Simulation summary

β-Y2Si2O7 [C2/m], Br substituting for O (site 1 of 3), 1 in 21
functional: r²SCAN
net spin moment of the cell: 1 μB
largest spin moment on one atom: 0.067 μB

trigonal Sn2InTe3 (11-20) surface [No. 164], 6.6 Å slab
functional: PBEsol
remark: doubtful
density of states within about 0.2 eV of the Fermi level: 0.328 states/eV per atom

La2AgGa10 [C2/m], Zn substituting for Ga (site 1 of 4), 1 in 40
functional: r²SCAN
density of states within about 0.4 eV of the Fermi level: 0.267 states/eV per atom

rhombohedral Ni2PtCo4 [No. 160]
functional: EAM (force field)
remark: without LO-TO splitting
highest zone-center phonon frequency: 308 cm-1

monoclinic WZnO4, Ca-on-Zn substitution, sublattice concentration 1/4
functional: HSE06
lattice constant a: 4.801 Å
lattice constant b: 5.822 Å
lattice constant c: 4.961 Å
mean distance from the doped site to its 6 nearest neighbours: 2.275 Å
change in volume per atom: 4.630 %

rhombohedral Al4GaAsSb4 [No. 160], Si-on-Sb substitution (site 3 of 4), sublattice concentration 1/28
functional: PET-OMAD-S (machine-learned potential)
substitution energy: 0.90 eV

tetragonal ZnNaSb [No. 129], neutral Na vacancy defect, -1.5% biaxial strain in the (001) plane, 24-atom supercell
functional: PBEsol
mean outward shift of the defect site's first shell of neighbours: -0.037 Å
largest shift of a host atom: 0.099 Å

cubic HfSeTe (001) surface [No. 216], 10.9 Å slab
functional: HSE06
computed band gap: 0.60 eV